First-principles data

layered hexagonal (held flat) AlN with B on 8.33% of the cation sites, with the dopants confined to every second basal plane (stress-free, Al44B4N48 cell) was studied in HSE06 on r2SCAN+rVV10 geometries (remark: not checked against measurements), where its highest filled level relative to the wurtzite phase's (aligned at the anions) equals 1.10 eV and its lowest empty level relative to the wurtzite phase's (aligned at the anions) equals 0.18 eV.

An O atom (neighbours Ga at 1.88 Å (which has 4 O), In at 2.09 Å (5 O), In at 2.18 Å (6 O)) in amorphous 2:2:1 indium-gallium-zinc oxide (defect-free, quenched sample 1, 1 eV broadening, energy scale calibrated to ZnO's measured peak) was studied in r2SCAN with a full core hole (remark: such values missed their lab check; a learned potential made the glass), where its onset of the O K-edge absorption (where the cross-section reaches 0.25 Mb) equals 531.79 eV, its centroid of the O K-edge absorption (over 528 to 548 eV) equals 538.25 eV, its peak energy of the O K-edge absorption (1st of 2 peaks) equals 533.3 eV and its peak energy of the O K-edge absorption (2nd of 2 peaks) equals 536.6 eV.

Within PBEsol, CsCl-type NiAl(110) / 6.9 H atoms nm⁻² / CsCl-type NiAl(110) (listed from the bottom up, close-packed rows parallel) (remark: the same calculation in r2SCAN missed its lab check; an idealized interface; a lower structure may exist) is found to have a work of separation (at the weakest cut) of 3.00 J/m².

Within r2SCAN with spin–orbit coupling, SrCu2Ga (R-3m) (remark: not checked against measurements) is found to have a product ρλ of resistivity and mean free path (constant mean free path, along a) of 8.98 ×10⁻¹⁶ Ω m², a product ρλ of resistivity and mean free path (constant mean free path, along c) of 48.3 ×10⁻¹⁶ Ω m² and a product ρλ of resistivity and mean free path (constant mean free path, averaged over directions) of 12.3 ×10⁻¹⁶ Ω m².

Si substituting for Al at the Σ3 (112)[1-10] symmetric tilt grain boundary in L12 Al3Sc (1.22 solute atoms per nm²) was studied in r2SCAN + Landauer transport (remark: this method missed its lab check on pure metals' clean boundaries; may not be converged), where its specific resistance added to the clean boundary's equals -0.030 fΩ m², its specific resistance equals 1.75 fΩ m², its mean electron reflection probability equals 49.5 % and its Landauer conductance per area equals 0.2837 ×10¹⁵ S/m².

the gas-phase reaction Fe(CO)4(SMe2) → Fe(CO)4 + Me2S was studied in a collision-limit estimate on ωB97M(2)//PBE0-D3(BJ) (remark: not checked against measurements; far from the other functionals; a ground state's spin is unsure), where its log10 of an upper bound on the high-pressure rate constant in s⁻¹ (200 °C) equals -4.3, its log10 of an upper bound on the high-pressure rate constant in s⁻¹ (300 °C) equals -0.1 and its log10 of an upper bound on the high-pressure rate constant in s⁻¹ (400 °C) equals 2.9.

CaAuIn (Pnma, No. 62) (r2SCAN structure, axes b < a < c) was studied in r2SCAN with spin–orbit coupling, where its ballistic conductance per area (across the (111) plane) equals 0.353 ×10¹⁵ S/m².

Within r2SCAN molecular dynamics, one impact of a neutral 8 eV He atom on bare W(100) (incident along the normal, on a line that passes 0.90 Å from W at the top and 1.31 Å from W 1.5 Å below the top, slab at 0 K, depths below the host's highest atom, negative above it) (remark: one trajectory, not a mean) is found to have a gain in potential energy (at 19.8 fs) of 2.65 eV, a gain in potential energy (at 23.9 fs) of 1.61 eV, a gain in potential energy (at 31.1 fs) of 0.56 eV, a gain in potential energy (at 38.1 fs) of 0.36 eV, a gain in potential energy (at 44.9 fs) of 0.20 eV and a gain in potential energy (at 51.8 fs) of 0.17 eV.

A freestanding 1.19 nm (101) film of WSi2 (I4/mmm, No. 139) (12 atomic layers, both faces Si-terminated and cut 0.99 Å above the next W layer, 300 K, current along [010]) was studied in PBEsol on rescaled r2SCAN geometries (remark: not checked against measurements), where its ballistic conductance per width (Fermi level shifted by -0.2 eV) equals 9.17 G₀/nm, its ballistic conductance per width (Fermi level shifted by -0.1 eV) equals 8.41 G₀/nm, its ballistic conductance per width (Fermi level shifted by +0.1 eV) equals 6.85 G₀/nm and its ballistic conductance per width (Fermi level shifted by +0.2 eV) equals 5.47 G₀/nm.

an extra H atom in amorphous Ti35Al15N50 (in one cell, at the most stable site, with nearby atoms Al 1.84, Ti 1.92, Ti 2.06 Å away, without zero-point energy) was studied in PBEsol on rescaled r2SCAN geometries (remark: not checked against measurements; a learned potential made the glass), where its solution energy at the most stable site (per atom, from H2 gas) equals -0.71 eV.

The etch reaction NiCl2(s) + 2 PF3(g) → NiCl2(PF3)2(g) of bulk NiCl2 (R-3m) was studied in ωB97M-V//r2SCAN+rVV10 (remark: only r2SCAN+rVV10 has a lab check's verdict), where its overall reaction energy per atom removed equals 1.40 eV.

N on O's site in ZnInGaO4 (R3m) (ordered model, (3 Ga + 1 Zn)-coordinated O site, charge -1, no free-carrier scattering, 1e20 defects/cm³, averaged over directions) was studied in r2SCAN + T-matrix and Boltzmann transport (remark: this method missed its lab check on dopants that give free carriers; the defect's scattering is probably a little low; the real, disordered material conducts heat much less well; probably a little high, from the phonon mesh), where its reduction of the lattice thermal conductivity at 300 K equals 3.5 % and its added thermal resistivity at 300 K equals 1.5 m K/kW.